First-principles data

HISS predicts that a Si dangling bond (backed by two Si and one Ge, a centre of the Pb family) near the interface of SiO2 on biaxially strained Si0.75Ge0.25(001) (in-plane lattice constant of Si) (0.9 Å into the Si0.75Ge0.25 from interface 1, total charge 0, reaction: Si-H + H2S → Si-SH + H2) (remark: one path at one site in one model; the products have a lower arrangement; not checked against measurements) has an energy of the reaction end point, taking the isolated charge-neutral passivated site plus H2S(g) as zero of 1.05 eV.